Calculations on a surface Hf atom (bonded to 5 O, and to F of the adsorbate; 1.4 Å below the adsorbate-free surface's top heavy atom) beside reacted XeF2 (split into Xe (on Hf) and 2 × F (on Hf)) on pristine monoclinic HfO₂(1̄11) (coverage 0.76 per nm²) with r²SCAN+rVV10 (remark: other products may be lower) yield a shortest Hf–O bond length of 2.00 Å, a longest Hf-O bond distance of 2.14 Å and a Hf–F bond length to the adsorbate of 2.01 Å.